First-principles data

Compound  Theory  Remark  Migration barrier of the interstitial F (along [-111]) [eV]  Migration barrier of the interstitial F (along [1-45]) [eV]
F diffusion along the Σ7 (321)[-111] symmetric tilt grain boundary in bcc W  DFT-r2SCAN  this method missed its lab check  0.41  3.25